Calculated properties

At the DFT-r2SCAN level, Li2ZnSiS4 (Pc) shows an E_f of -1.18 eV atom⁻¹. According to DFT-r2SCAN, the (11-20) surface plane of ordered Hg0.5Zn0.5O (R-3m) has an E_surf of 0.53 J/m2. At the OFR2 level, Pd3PtSb4 (C2/m) shows a volume of 20.4 Å³/atom. At the DFT-r2SCAN level, the (331) surface plane of Co2ZrGe (Fm-3m) shows a work function φ of 4.10 eV. At the r2SCAN+rVV10 level, Na3Ba4AgTe4F4 (P-42m) shows a bulk modulus B of 39 GPa. According to DFT-r2SCAN, the (010) surface of LiYMo6Se8 (P1) (remark: may be polar) has an E_surf of 0.45 J/m2. At the HSE06+D3 level, HgCdZn(SH)S2Cl (P3m1) shows a calculated minimum direct energy gap of 1.88 eV, a calculated Eg (with SOC) of 1.84 eV, a theoretical density of 5.17 g/cc and an E_hull (compound itself excluded from the hull) of 63 meV atom⁻¹. At the DFT-r2SCAN level, La7Tl (Fm-3m) shows a calculated bandgap energy of 0.00 eV.